Co at the Σ5 (310)[001] symmetric tilt grain boundary in fcc Cu, substituting for Cu, 4.95 solute atoms per nm²; LDA; magnetic moment at the Co solute site: 1.50 μ_B
Co substituting for Si at the (110) twin boundary in MnP-type NiSi, 2.94 solute atoms per nm²; LDA; magnetic moment at the Co solute site: 0.74 μ_B
Co at the Σ11 [1-10] symmetric tilt grain boundary with (113) boundary plane in fcc Ir, solute in place of Ir, solute density per area 2.72 nm⁻²; LDA; magnetic moment at the Co solute site: 1.00 μ_B
cobalt on the Al sublattice at the Σ3 (111)[1-10] symmetric tilt grain boundary in RuAl with the CsCl structure, 3.24 solute atoms/nm²; LDA (remark: the functionals differ on the solute's moment); magnetic moment at the Co solute site: 1.21 μ_B
Co segregated to the Σ7 (21-30)[0001] symmetric tilt GB in hexagonal close-packed Ru, solute in place of Ru, solute density per area 1.64 nm⁻²; r²SCAN (remark: the functionals differ on the solute's moment); magnetic moment at the Co solute site: 1.69 μ_B
Co occupying Ni sites at a symmetric tilt boundary in CsCl-type NiAl (Σ = 5, boundary plane (310), tilt axis [001]), 3.86 solute atoms/nm²; PBEsol (remark: the solute's site lies off the boundary plane; the functionals differ on the solute's moment); magnetic moment at the Co solute site: 0.24 μ_B
Co substituting for Si at the Σ3 (112)[1-10] symmetric tilt grain boundary in fluorite CoSi2, 2.89 solute atoms/nm²; PBEsol (remark: the functionals differ on the solute's moment); magnetic moment at the Co solute site: 0.00 μ_B